Within HSEsol, a (100) thin film of In₂NP (about 8 Å thick (on the ordered crystal's own axes), with As for the outermost P) is found to have a computed min. direct gap of 1.616 eV.
The (100) surface of Si₂CGe [Pmn2₁] (3.4 Å film) was studied in WC, where its computed min. direct gap equals 1.048 eV.
The (001) surface of B1 rubidium chloride (16.4 Å film) was studied in DFT-PBEsol, where its computed min. direct gap equals 4.795 eV. In experiments on bulk RbCl (rock salt, Fm-3m), the band gap is 8.5 eV (mostly low-temperature values).
Within HSEsol, the (100) surface of ordered Si₀.₅Ge₀.₅ [Pmma] (3.9 Å film, hydrogen-capped) is found to have a computed min. direct gap of 2.856 eV.